gas-phase reaction Zr(N(CH3)2)4 + cyclo[OSiH2OSiH2] → Zr(OSiH2OSiH2N(CH3)2)(N(CH3)2)3, second reactant: a molecular model of a siloxane ring of two Si; surface modeled: silica / ωB97X-D3(BJ) (remark: the new group bends back onto the metal, which a surface may not allow) / Hirshfeld charge of the zirconium atom in the product 0.66 e / Hirshfeld charge of the reaction-site Si atom in the product 0.44 e